Simulation summary

We ran r2SCAN+rVV10 on Mo2VS6 [C2/m] and found that its density of states within about 0.2 eV of the Fermi level is 0.300 states/eV per atom, its spin polarisation near the Fermi level is 30.53 % and its largest spin moment on one atom is 0.797 μB.